Computed values

Compound, Space group, Functional, Remark, Result
Al6NP5, Pmm2, PET-OMat-S (machine-learned potential), -, "lowest zone-center optical phonon frequency (negative if imaginary) 95.98 cm⁻¹; κ_l,avg (300 K) 18.88 W m-1 K-1; average lattice thermal conductivity of the isotopically pure crystal at 300 K 18.88 W m-1 K-1"
RbCs2P, Fm-3m, r²SCAN, -, computed band gap 1.03 eV
SrAgI3Br3, P1, GGA-PBEsol, -, average nearest-neighbor distance for iodine atoms 2.715 Å
BaTlO6I, P312, r2SCAN+rVV10, doubtful, directionally averaged hole effective mass (harmonic mean) 5.474 m₀